Q: What does hybrid DFT (HSE06) give for Si on C's site next to interstitial F in 4H-SiC in P63mc (4H polytype, charge 0, spin 1/2, on the hexagonal site of C, about Cs symmetry, nucleus: Si with 3 C at 1.84 to 1.91 Å, 1 F at 2.07 Å and 1 Si at 2.22 Å, 2.22 Å from the atom with the most spin) (remark: this charge is never the stable one; the isotropic part lacks core polarization)?
A: The isotropic ²⁹Si hyperfine coupling a is -46.7 MHz and the axial ²⁹Si hyperfine coupling b (A∥ = a + 2b) is -14.3 MHz.